free-standing (001) slab of polar orthorhombic (Pca21) Hf0.5Zr0.5O2 with 6 cation layers, polar axis c, Hf and Zr in alternate planes, 1×2 cell, with 2 × (OH⁻ added on the positive face and H⁺ added on the negative face), doped with 1 Y for Hf and 1 interstitial H per 53 Å² cell, dopants in the middle layers | one-shot HSE06 on r2SCAN+rVV10 orbitals and geometries (remark: not checked against measurements) | Y substitution energy, bixbyite Y2O3 and H2O in, monoclinic HfO2 out 0.067 eV per Y